Simulation summary

Crystal & Space group & Method & Total magnetic moment per atom [Bohr magnetons per atom] \\
\hline
cubic AuGe$_{32}$Si$_{31}$ & P$\bar{4}$3m & r²SCAN & 0.00 \\
hexagonal Sc$_{4}$InN$_{3}$ (scandium indium nitride) & P6$_{3}$/mmc & HSE & 0.00 \\
tetragonal Ba$_{24}$SnGe$_{7}$O$_{40}$ & I$\bar{4}$m2 & r2SCANh & 0.00 \\
tetragonal V$_{5}$S$_{4}$ (vanadium sulfide) & I4/m & LDA & 0.00 \\
orthorhombic Ca$_{2}$Rh$_{4}$PtB$_{4}$ (calcium rhodium platinum boride) & Fmmm & r²SCAN & 0.00 \\
hexagonal intermetallic AuCd$_{5}$ & P$\bar{6}$2m & r²SCAN & 0.00 \\
monoclinic intermetallic Ce$_{2}$NiRu & P2$_{1}$/c & r²SCAN & 0.00 \\
cubic intermetallic Mg$_{14}$Ag$_{13}$ & Pm$\bar{3}$m & r²SCAN & 0.00 \\
tetragonal Ag$_{8}$Cu$_{8}$Hg$_{8}$FeGe$_{7}$S$_{32}$ & I$\bar{4}$ & r²SCAN & 0.06 \\
O3-NaCrO$_{2}$ & R$\bar{3}$m & r2SCAN+rVV10 & 0.00 \\
tetragonal Li$_{4}$WO$_{5}$ (lithium tungsten oxide) & I4 & r²SCAN & 0.00 \\
CaAg2Cd9 & I41/amd & r²SCAN & 0.00 \\